- trigonal O8SrZn7 (space group P3m1), (11-20) surface: r2SCAN ionization potential 5.3 eV